With r2SCAN on r2SCAN+rVV10 geometries, we obtain for a surface Al atom (bonded to 3 O, and to O of the adsorbate; 0.5 Å above the adsorbate-free surface's top heavy atom) beside intact adsorbed hexafluoroacetylacetone (enol) on clean α-Al₂O₃(0001) surface (coverage 0.73 × 10¹⁴ cm⁻²) (remark: at best metastable, as a reacted form is lower; a bond of the surface opens) a ground-state Bader charge of Al of 2.48 e and an Al Bader charge (core-hole state, incl. hole charge) of 2.95 e.